r²SCAN with semicore states gives a Ga atom (bonded to 5 O at 1.83 to 2.15 Å) in low-density amorphous InGaZnO4 (4.75 g/cm³) (undefected host, quenched structure no. 7) (remark: such values missed their lab check; a learned potential made the glass) a ⁷¹Ga C_Q of 11.0 MHz.